First-principles data

monoclinic zirconium dioxide, point defect Se_O, charge +3, spin 1/2, on the O site with 3 Zr at a mean 2.09 Å, about C1 symmetry, nucleus: Zr with 6 O at 2.03 to 2.33 Å and 1 Se at 2.98 Å, 2.98 Å from the atom with the most spin
functional: r2SCAN on HSE06 geometries
remark: this charge is never the stable one
quadrupole coupling eQVzz/h of ⁹¹Zr: -54.7 MHz
net spin on the atom (in its Voronoi cell): 0.045 electrons

ordered Hf₀.₅Zr₀.₅O₂ (Pc), Si_Hf-C_O pair, polar orthorhombic phase, Hf and Zr in alternate (001) planes, charge +1, spin 1/2, on the O site with 2 Hf and 1 Zr at a mean 2.11 Å, about C1 symmetry, nucleus: Zr with 7 O at 2.09 to 2.26 Å, 3.12 Å from the atom with the most spin
functional: HSE06 hybrid DFT
quadrupole coupling eQVzz/h of ⁹¹Zr: -38.8 MHz
field-gradient asymmetry η: 0.81
net spin on the atom (in its Voronoi cell): 0.010 electrons
net s spin on the atom (in its PAW sphere): 0.003 electrons
net p spin on the atom (in its PAW sphere): 0.001 electrons
net d spin on the atom (in its PAW sphere): 0.007 electrons